Simulation summary

(010) GaRu₂Er₃Ge₂ surface [Cmc2₁] by RPBE (remark: on (010), nearest to Ge) => barrier to splitting adsorbed N2 in RPBE 1.18 eV, barrier to splitting gaseous N2 in RPBE 0.62 eV, energy of N2's fragments side by side in RPBE -1.45 eV, transition-state energy for splitting N2 in RPBE 0.62 eV
(001) AgZr₂H₃ surface [P4/nmm] by RPBE (remark: on (001), nearest to Zr) => barrier to splitting adsorbed N2 in RPBE 2.08 eV, energy of N2's fragments side by side in RPBE -1.23 eV